DFT results

Within Boltzmann equation in r²SCAN+rVV10, Mg₄Se₅Zn [#160] is found to have a wave-like tunneling fraction of the lattice thermal conductivity at 300 K from the Boltzmann transport equation with r2SCAN of 0.98 %, an anisotropy factor κ_lat(max)/κ_lat(min) at T = 300 K from the BTE with the r2SCAN meta-GGA of 1.39, a smallest eigenvalue of the κ_L tensor at 300 K (r2SCAN-BTE) of 10.80 W/m-K, an average phonon linewidth-to-frequency ratio at 300 K from the Boltzmann transport equation with r2SCAN of 0.75 % and a κ_l,avg (300 K, phonon BTE, r2SCAN) of 13.62 W/m-K.
K₂Mg₃P₄Si [#21] was studied in Boltzmann equation in r²SCAN, where its wave-like tunneling fraction of the lattice thermal conductivity at 300 K from the Boltzmann transport equation with r2SCAN equals 10.72 %, its anisotropy factor κ_lat(max)/κ_lat(min) at T = 300 K from the BTE with the r2SCAN meta-GGA equals 3.08, its smallest eigenvalue of the κ_L tensor at 300 K (r2SCAN-BTE) equals 0.81 W/m-K, its average phonon linewidth-to-frequency ratio at 300 K from the Boltzmann transport equation with r2SCAN equals 2.41 % and its κ_l,avg (300 K, phonon BTE, r2SCAN) equals 1.94 W/m-K.